Simulation summary

formula	system	method	remark	Bader effective charge of bromine in the ground state [e]	final-state Bader charge of Br, including the core-hole charge [e]	screening electrons gained by the adsorbate with the core hole (Bader count, which overstates charge transfer)
bare CoSi2(111) slab whose topmost trilayer is Si–Co–Si	Br atom (in Br3Ti; bonded to Ti) of reacted TiBr4 (split into Br3Ti (on Co and Si) and Br (on Co and Si)), θ = 0.91 nm⁻²	r2SCAN on r2SCAN+rVV10 geometries	other products may be lower	-0.52	0.03	0.72